compound; space group; method; width of hyperbolic range [eV]; mean interband ε2 from 800 to 2500 nm
Sc2HfCu3; #65; r2SCAN; 0.00; 28
BaPt2O4; I41/a; r2SCAN; 0.00; 15